AgAuCuNbTe₄ (space group P222)
functional: HISS
average volume per atom: 31 Å3/atom

RbKBr2F2 (space group Cmcm), +3% biaxial strain in the (100) plane
functional: PBEsol
E(ε) − E(0): 6.696 meV per atom
average in-plane stress (tensile positive): 1.319 GPa

Ba3CaTe4 (space group Cmmm), -2% biaxial strain in the (001) plane
functional: LDA
average volume per atom: 37 Å3/atom

ordered Ta₀.₅Nb₁.₅Au (space group Amm2)
functional: PBEsol
density of states N(E) averaged over approximately EF ± 0.2 eV: 0.626 states/eV per atom
GH: 54.95 GPa
Hill-averaged Young's modulus: 150.8 GPa
Poisson's ratio (Voigt–Reuss–Hill average): 0.372
longitudinal sound velocity vl (polycrystalline): 4.424 km/s
polycrystalline transverse sound velocity: 1.998 km/s

ordered In₀.₅Al₀.₅As₀.₇₅P₀.₂₅ (space group Amm2)
functional: PET-OMAD-S (machine-learned potential)
heat of formation: -0.3 eV atom⁻¹

Zr2Sn3S7Se3 (space group P3m1)
functional: rVV10
average volume per atom: 24 Å3/atom

Ni3C (space group R-3c)
functional: SevenNet-l3i5 (machine-learned potential)
average volume per atom: 10 Å3/atom

wurtzite-stannite Cu₂ZnSiS₄, [001] axis strained uniaxially by +2.25%
functional: PBEsol
remark: doubtful
average ε∞: 7.742
directionally averaged long-wavelength refractive index: 2.783

AgMg2GaTe4 (space group I-42m)
functional: HSE06
calculated Eg (direct): 2.121 eV

CaAg₂Te₂ (space group P3̄m1)
functional: r2SCAN50
calculated Eg (direct): 4.121 eV

La₂PtPdP₂ (space group P6̄m2), -1% biaxial strain parallel to (0001)
functional: HSE06
remark: without LO-TO splitting
highest optical phonon frequency at Γ: 295 cm-1

NbRuIr (space group P6₃/mmc)
functional: HISS+SOC
average volume per atom: 15 Å3/atom

SbScF₆ (space group R3̄)
functional: r2SCAN
average volume per atom: 17 Å3/atom

ordered Hf₀.₅Zr₀.₅Ga (space group Amm2)
functional: r2SCAN
calculated energy band gap: 0.0 eV

HfIn₃N₄ (space group Pm3̄m)
functional: LDA
heat of formation: -0.6 eV atom⁻¹

LiInSe2 (space group R-3m)
functional: HSE06
calculated energy band gap: 1.7 eV
expt.: LiInSe2 (orthorhombic, Pna21): band gap = 2.86 eV (direct)